compound; case; method; remark; atomic s spin population ρ_s in the PAW sphere [electrons]; p-electron spin moment of the atom within its PAW sphere [electrons]; spin-up minus spin-down d occupation in the atom's PAW sphere [electrons]
amorphous InGaZnO4; "Zn atom (neighbours O at 1.86, 1.97 and 2.12 Å; H at 1.78 Å; nearest metal In at 3.02 Å; 1.78 Å from the defect) at an O vacancy holding one H (charge 0; as H on metal; the missing O was bonded to 1 In, 1 Ga and 2 Zn; nearest metals Ga at 2.0 Å, Zn at 2.2 Å, In at 2.3 Å, Zn at 2.4 Å and In at 3.5 Å)"; r2SCAN meta-GGA; "a learned potential made the glass; it may ionize in a larger cell; this form is never the stable one in HSE06"; 0.003; 0.006; 0.003